Simulation summary

| compound | space group | method | excess of the least direct gap over the band gap by DD-r2SCANH [eV] |
|---|---|---|---|
| rhombohedral YOCl | - | DD-r²SCANH with spin-orbit coupling | 0.50 |
| KCuTe | P63/mmc | DD-r²SCANH with spin-orbit coupling | 0.00 |
| RbKCuP | Pbcm | DD-r²SCANH with spin-orbit coupling | 0.01 |
| BaBr₂·H₂O | P2₁/m | DD-r²SCANH with spin-orbit coupling | 0.00 |
| TiOBr₂ | C2/m | DD-r²SCANH with spin-orbit coupling | 0.00 |
| rhombohedral perovskite LaAlO₃ | - | DD-r²SCANH with spin-orbit coupling | 0.02 |
| LuTaO₄ | I4₁/a | DD-r²SCANH with spin-orbit coupling | 0.13 |
| Hf(HPO₃)₂ | P-3 | DD-r²SCANH with spin-orbit coupling | 0.07 |
| Na₂BaMgV₂O₈ | P-3m1 | DD-r²SCANH with spin-orbit coupling | 0.02 |
| Ba2BiSbO6 | R-3 | DD-r²SCANH with spin-orbit coupling | 1.12 |
| KCl₃ | Pnnm | DD-r²SCANH | 0.11 |
| SrB₂O₄ | Pbcn | DD-r²SCANH with spin-orbit coupling | 0.10 |
| 1:2 ordered perovskite Ba₃MgNb₂O₉ | - | DD-r²SCANH with spin-orbit coupling | 0.22 |
| MgO | Fm-3m | DD-r²SCANH | 0.00 |
| YSc(PO4)2 | I-4m2 | DD-r²SCANH with spin-orbit coupling | 0.20 |
| β-Pb3(PO4)2 | R-3m | DD-r²SCANH with spin-orbit coupling | 0.19 |
| Hg₂CdF₆ | I4/mmm | DD-r²SCANH with spin-orbit coupling | 0.00 |
| PbFCl-type SrIF | - | DD-r²SCANH with spin-orbit coupling | 0.00 |
| Cs2AgSbCl6 double perovskite | Fm-3m | DD-r²SCANH with spin-orbit coupling | 1.07 |
| Li2MgOF2 | I4/mmm | DD-r²SCANH | 0.00 |
| cristobalite-type BAsO₄ | - | DD-r²SCANH with spin-orbit coupling | 0.41 |
| SnOBr₂ | C2/m | DD-r²SCANH with spin-orbit coupling | 0.06 |
| Cs₂ZnO₂ | I4/mmm | DD-r²SCANH with spin-orbit coupling | 0.05 |
| InAlS3 | Cc | DD-r²SCANH with spin-orbit coupling | 0.02 |